DFT results

| formula | symmetry | experimental value | theory | remark | electron effective mass [m_e] |
|---|---|---|---|---|---|
| B2NP | P-4m2, no. 115 | - | r2SCAN | - | 0.31 |
| WZ aluminium arsenide | - | AlAs (zincblende, F-43m): electron mass = 0.35 m_e (X minimum) | PBEsol | doubtful | 0.31 |
| MgZnSe2 | R3m | - | LDA | - | 0.13 |